Simulation summary

Si vacancy with N in place of C beside it near the interface of SiO2 on the polar faces of 4H-SiC, d = 3.2 Å into 4H-SiC, interface 1: SiO2/Si-face 4H-SiC(0001) / TASK (remark: one site in one model; a metastable level in HSE06; the defect moves or rebonds away from this site; includes a wider rearrangement of the stack; its rebonding leaves an atom further out short of a bond; the same calculation in HSE06 missed its lab check) / +3/+2 trap level above the valence band edge of 4H-SiC: 0.27 eV / +2/+1 trap level above the valence band edge of 4H-SiC: 0.33 eV